DFT results

Al$_3$Co$_3$Li$_3$Nb$_2$Ta [P1, triclinic] | TASK | theoretical band-gap energy: 0.29 eV